Compound & Symmetry & Case & Theory & Remark & Formation energy [eV] \\
\hline
trigonal WMoTe4 & P-3m1, #164 & neutral Te vacancy defect (site 3 of 4), 36 atoms per supercell, pure elements as reference & rev-vdW-DF2 & - & 2.79 \\
tetragonal CuAgBr2 & P-4m2, #115 & neutral antisite Ag on the Cu sublattice, 32 atoms per supercell, pure elements as reference & PBE+D3(BJ) & doubtful: it includes the strain energy of another functional's geometry & -0.26 \\
monoclinic In3Ga2As3Sb2 & Cm, #8 & neutral antisite In on the Sb sublattice (next to 3 Ga and 1 In), 30 atoms per supercell, pure elements as reference & WC & doubtful: it includes the strain energy of another functional's geometry & 1.44 \\
InAlPSb & R3m & neutral In vacancy, 28-atom cell, from the pure elements & r2SCAN & - & 4.13 \\
rhombohedral Co4GeSi3 & R3, #146 & neutral antisite Co on the Ge sublattice, 32 atoms per supercell, pure elements as reference & PBE & doubtful: it includes the strain energy of another functional's geometry & 0.97 \\
tetragonal Cu2GaAlSe4 & I-4, #82 & neutral native Se interstitial, 40 atoms per supercell, pure elements as reference & LDA & - & 2.18 \\
tetragonal Hf2CN & P4/mmm, #123 & neutral N vacancy defect, 32 atoms per supercell, pure elements as reference & PET-OMat-S (machine-learned potential) & - & 3.75 \\
trigonal HfSnSSe3 & P3m1, #156 & neutral interstitial O, 24 atoms per supercell, pure elements as reference & r2SCAN+rVV10 & doubtful: it includes the strain energy of another functional's geometry & -1.42 \\